| Formula | System | Functional | Remark | C_Q (e²qQ/h) of ¹¹⁵In [MHz] |
|---|---|---|---|---|
| InGaZnO$_4$ in the amorphous state | In atom (bonded to 6 O at 2.09 to 2.27 Å), defect-free, quenched sample 4 | HSE06 on r2SCAN geometries | such values missed their lab check, which had only other elements; a learned potential made the glass | -132 |